Calculated properties

Measurements on TiO2 (P42/mnm) find a bulk modulus of 210.6 GPa (rutile, 298 K, Reuss value from single-crystal elastic constants). LDA+U predicts that rutile TiO2 (P42/mnm) has a B_0 of 244 GPa. MACE-MPA-0 (machine-learned potential) gives HfZr2N3 (I4/mmm) a B_0 of 258 GPa. Measurements on Mo (Im-3m) find a bulk modulus of 259.77 GPa (cubic, 298 K). LDA gives Mo (molybdenum) (Im-3m) a B_0 of 301 GPa. PET-MAD-S 1.6 (machine-learned potential) predicts that MoHfSiN (R3m) has a B_0 of 189 GPa. In the lab, Tl (P63/mmc) shows a bulk modulus of 37.53 GPa (isothermal). PBEsol predicts that alpha-thallium has a B_0 of 36 GPa. Experiment gives Nb (Im-3m) a bulk modulus of 171.8 GPa (bcc, single crystal). PBEsol predicts that bcc niobium has a B_0 of 180 GPa. MACE-MPA-0 (machine-learned potential) predicts that Co7Rh (Amm2) has a B_0 of 207 GPa. vdW-DF-cx predicts that Al2AsSb (P-4m2) has a B_0 of 59 GPa. In experiments on Cu (Fm-3m), the bulk modulus is 140 GPa (cold-drawn). PBE gives Cu (Fm-3m) a B_0 of 147 GPa. PET-OMat-S (machine-learned potential) gives CsBiMo2O8 (P-3m1) a B_0 of 21 GPa. PBEsol gives TaNbSb2 (Pc) a B_0 of 143 GPa. As measured, unstrained CdS (P63mc) has a bulk modulus of 64.3 GPa. PBEsol predicts that CdS (F-43m) (on the lattice of CdSe) has a B_0 of 32 GPa. PET-OMat-S (machine-learned potential) gives Ag3Cu3Sn2 (Amm2) a B_0 of 85 GPa. SevenNet-l3i5 (machine-learned potential) predicts that GdRuNiSi2 (I-4m2) has a B_0 of 138 GPa. PET-OMat-S (machine-learned potential) gives TiNiGePb (Pmn2_1) a B_0 of 65 GPa. PET-MAD-S 1.6 (machine-learned potential) gives CsRbNaScF6 (P4_2/mmc) a B_0 of 42 GPa.